At the DFT (PBE) level, a (11-20) slab of trigonal Ge<sub>3</sub>C (P3m1) (3.6 Å film) shows a vacuum work function of 4.3 eV.